Simulation summary

Within PBE0-D3(BJ), the gas-phase reaction AlCl3(CO) → AlCl3 + CO is found to have an Al-C bond length to the leaving ligand in the reactant of 2.172 Å, a total Wiberg-Mayer bond index to the leaving ligand of 0.45, a relaxed stretching force constant of the bond being broken of 65 N/m, a QTAIM charge of the leaving ligand in the reactant of -0.02 e and an unrelaxed electronic dissociation energy of 73 kJ mol⁻¹.

the gas-phase reaction AlMe2(nBu) → AlMe2 + nBu was studied in PBE0-D3(BJ), where its Al-C bond length to the leaving ligand in the reactant equals 1.970 Å, its total Wiberg-Mayer bond index to the leaving ligand equals 0.80, its relaxed stretching force constant of the bond being broken equals 216 N/m, its QTAIM charge of the leaving ligand in the reactant equals -0.76 e and its unrelaxed electronic dissociation energy equals 369 kJ mol⁻¹.

Within PBE0-D3(BJ), the gas-phase reaction AlF3(C2H4) → AlF3 + C2H4 is found to have an Al-C bond length to the leaving ligand in the reactant of 2.457 Å, a total Wiberg-Mayer bond index to the leaving ligand of 0.30, a QTAIM charge of the leaving ligand in the reactant of 0.06 e and an unrelaxed electronic dissociation energy of 98 kJ mol⁻¹.

Within PBE0-D3(BJ), the gas-phase reaction AlBr3(CO) → AlBr3 + CO is found to have an Al-C bond length to the leaving ligand in the reactant of 2.155 Å, a total Wiberg-Mayer bond index to the leaving ligand of 0.46, a relaxed stretching force constant of the bond being broken of 68 N/m, a QTAIM charge of the leaving ligand in the reactant of -0.05 e and an unrelaxed electronic dissociation energy of 69 kJ mol⁻¹.

the gas-phase reaction AlMe2F → AlMeF + Me was studied in PBE0-D3(BJ), where its Al-C bond length to the leaving ligand in the reactant equals 1.942 Å, its total Wiberg-Mayer bond index to the leaving ligand equals 0.82, its relaxed stretching force constant of the bond being broken equals 238 N/m, its QTAIM charge of the leaving ligand in the reactant equals -0.74 e and its unrelaxed electronic dissociation energy equals 387 kJ mol⁻¹.

the gas-phase reaction AlMe2(acac) → AlMe(acac) + Me (acac: acetylacetonato) was studied in PBE0-D3(BJ), where its Al-C bond length to the leaving ligand in the reactant equals 1.955 Å, its total Wiberg-Mayer bond index to the leaving ligand equals 0.78, its relaxed stretching force constant of the bond being broken equals 228 N/m, its QTAIM charge of the leaving ligand in the reactant equals -0.77 e and its unrelaxed electronic dissociation energy equals 407 kJ mol⁻¹.

the gas-phase reaction AlMe2(Me-amd) → AlMe(Me-amd) + Me (Me-amd: N,N'-dimethylacetamidinato) was studied in PBE0-D3(BJ), where its Al-C bond length to the leaving ligand in the reactant equals 1.963 Å, its total Wiberg-Mayer bond index to the leaving ligand equals 0.79, its relaxed stretching force constant of the bond being broken equals 222 N/m, its QTAIM charge of the leaving ligand in the reactant equals -0.78 e and its unrelaxed electronic dissociation energy equals 396 kJ mol⁻¹.

Within PBE0-D3(BJ), the gas-phase reaction AlMeF2 → AlF2 + Me is found to have an Al-C bond length to the leaving ligand in the reactant of 1.924 Å, a total Wiberg-Mayer bond index to the leaving ligand of 0.85, a relaxed stretching force constant of the bond being broken of 253 N/m, a QTAIM charge of the leaving ligand in the reactant of -0.70 e and an unrelaxed electronic dissociation energy of 393 kJ mol⁻¹.